First-principles data

NiCuAl2 (space group P-6m2), on the lattice of AgCuAl2 / PBEsol / density of states within about 0.2 eV of the Fermi energy: 0.441 states/eV per atom
monoclinic Ni₃CoSi₄ (space group Pm, no. 6), same cell size and shape as CoNi₃Ge₄ / PBE / density of states within about 0.2 eV of the Fermi energy: 0.356 states/eV per atom
tetragonal NiPb₂N₂ (space group I4/mmm, no. 139), external pressure of 12 GPa / vdW-DF2 / density of states within about 0.2 eV of the Fermi energy: 0.757 states/eV per atom
SrCd2S3 (space group Cmmm) / r2SCAN / density of states within about 0.2 eV of the Fermi energy: 0.078 states/eV per atom
trigonal Sn₂AuLi (space group P-3m1, no. 164), uniaxially strained by -1.5% along [0001], zero transverse strain / TPSS / density of states within about 0.2 eV of the Fermi energy: 0.351 states/eV per atom / average band velocity magnitude at EF: 9.874 10⁵ m/s / σ (uniaxial, tension positive): -0.925 GPa
fcc palladium, +2% (001) biaxial strain, out-of-plane dimension fixed / PBEsol / density of states within about 0.2 eV of the Fermi energy: 2.208 states/eV per atom / average band velocity magnitude at EF: 2.847 10⁵ m/s / strain energy Es: 14.88 meV/atom / mean in-plane stress σ∥ (positive = tensile): 7.587 GPa
tetragonal PdCo₂Fe₂ (space group I4mm, no. 107) / rSCAN / density of states within about 0.2 eV of the Fermi energy: 0.464 states/eV per atom / spin polarization near the Fermi level: -50.97 % / maximum spin magnetic moment on a single atom: 3.043 μ_B
rhombohedral ordered InP₀.₅Sb₀.₅ (space group R-3m, no. 166) / rev-vdW-DF2 / density of states within about 0.2 eV of the Fermi energy: 0.498 states/eV per atom / average band velocity magnitude at EF: 7.778 10⁵ m/s
B32 GaLi / LDA (remark: doubtful) / density of states within about 0.2 eV of the Fermi energy: 0.112 states/eV per atom
orthorhombic ordered VSe₀.₅S₀.₅ (space group Pmmn, no. 59), -0.8% equibiaxial strain in (010) / PBEsol / density of states within about 0.2 eV of the Fermi energy: 0.847 states/eV per atom / strain energy Es: 1.341 meV/atom / mean in-plane stress σ∥ (positive = tensile): -1.857 GPa
B2 AuZn / r2SCAN / density of states within about 0.2 eV of the Fermi energy: 0.224 states/eV per atom
cubic PbV₃ (space group Pm-3n, no. 223), same cell size and shape as V₃Ge / r2SCAN / density of states within about 0.2 eV of the Fermi energy: 1.067 states/eV per atom
trigonal Ge₇C (space group P3m1, no. 156), -0.8% equibiaxial strain in (0001) / GFN1-xTB (tight binding) / density of states within about 0.2 eV of the Fermi energy: 0.138 states/eV per atom / strain energy Es: 1.373 meV/atom / mean in-plane stress σ∥ (positive = tensile): -1.364 GPa
Ga2PSb (space group R3m) / PBEsol (remark: doubtful) / density of states within about 0.2 eV of the Fermi energy: 0.039 states/eV per atom
orthorhombic ordered Zr₀.₅Ti₀.₅Si (space group Pmc2₁, no. 26), -1% strain applied along the [001] axis / PBE / density of states within about 0.2 eV of the Fermi energy: 0.300 states/eV per atom
tetragonal AlMo₂ (space group I4/mmm, no. 139), same cell size and shape as Cr₂Al / WC / density of states within about 0.2 eV of the Fermi energy: 0.969 states/eV per atom / average band velocity magnitude at EF: 3.232 10⁵ m/s